DFT results

| compound | case | functional | remark | energy barrier for permeation from the gas phase to the highest saddle point on the most favourable path through the glass [eV] | energy barrier for diffusion along the easiest path through the glass (highest point minus lowest-energy site) [eV] | change in the permeation barrier due to zero-point motion [eV] |
|---|---|---|---|---|---|---|
| bond-switch-generated a-SiO2 of normal density | one Ar atom, at the migration bottleneck of one glass model, inside a ring with 7 Si and 7 O members, centred 2.22 Å from the nearest atom before gas insertion, tightest contact 2.62 Å from guest Ar to host O | r2SCAN+rVV10 | this method missed its lab check on average over such films; the glass is a bond-switching model | 1.31 | 1.58 | 0.03 |